DFT results

Within HISS, the (10-11) surface of Yb5Si3 (space group P63/mcm) (11.9 Å film) is found to have a calculated bandgap of 0.00 eV.

a Co2P2Zr(1 0 0) slab (space group No. 139) (7.3 Å film) was studied in LDA, where its work function equals 4.46 eV.

A neutral O interstitial in Co9B2Ge4 (space group I-42m) (30-atom cell) was studied in r²SCAN+rVV10, where its mean density of states in a window of roughly ±0.4 eV centred on EF equals 0.495 states/eV per atom, its spin polarization near EF equals -25.24 %, its net magnetic moment of the simulation cell (spin only) equals 14.96 μ_B and its maximum local spin moment equals 1.306 μ_B.

Within r²SCAN, the (001) surface of K2Ag2GeSe4 (space group Fddd) (10.7 Å film) is found to have a CBM depth below vacuum of 3.06 eV.

A neutral Al-on-Ni antisite in Ni2Cu3Al3 (space group P-62m) (24-atom cell, from the pure elements) was studied in r²SCAN, where its energy of formation equals 1.51 eV.

S incorporated on the Te sublattice (4-fold site) in Sc3Te4 (space group No. 55) (1 in 16) was studied in LDA, where its mean density of states in a window of roughly ±0.4 eV centred on EF equals 0.436 states/eV per atom.

A two-dimensional crystal of yttrium tribromide was studied in HSEsol, where its CBM depth below vacuum equals 3.09 eV.

Within GGA-PBEsol, Cd incorporated on the Mg sublattice (next to 12 Mg) in Mg7Sb (space group No. 225) (1 in 28) is found to have a substitutional energy of -0.44 eV.

Within GGA-PBEsol, a substitutional Gd dopant in metallic silver (1 in 27) is found to have a net magnetic moment of the simulation cell (spin only) of 6.985 μ_B and a maximum local spin moment of 6.798 μ_B.

HfSi2 (space group C2/c) was studied in AM05, where its mean density of states in a window of roughly ±0.4 eV centred on EF equals 0.269 states/eV per atom.

Within GGA-PBEsol, CoGa2 (space group No. 139) is found to have a cell volume per atom of 14.5 Å^3/atom.

Within rMS-RPBEl, a K2Na2O4Th(0 0 1) slab (space group No. 12) (14.2 Å film) is found to have a CBM depth below vacuum of 0.81 eV.

Within HSE06, Au8Ba6Pd8PtRu (space group No. 3) is found to have a mean density of states in a window of roughly ±0.4 eV centred on EF of 0.263 states/eV per atom and a mixing energy relative to Ba3PtPd4Au4 and Ba3RuPd4Au4 in the P2 structure of -7.623 meV atom⁻¹.

Within GGA-PBEsol, a neutral Se-on-Sn antisite in a sheet of MnSe4Sn (36-atom cell) is found to have a mean density of states in a window of roughly ±0.4 eV centred on EF of 0.318 states/eV per atom, a spin polarization near EF of -14.34 %, a net magnetic moment of the simulation cell (spin only) of 16.55 μ_B and a maximum local spin moment of 2.812 μ_B.

Cl incorporated on the S sublattice in SSeSn (space group No. 216) (1 in 16) was studied in HSE06 (remark: doubtful: it includes the strain energy of another functional's geometry), where its substitutional energy equals -0.31 eV.

Within r²SCAN, neutral interstitial C in CCoLa2Mg (space group No. 123) (30-atom cell, from the pure elements) is found to have an energy of formation of -0.29 eV.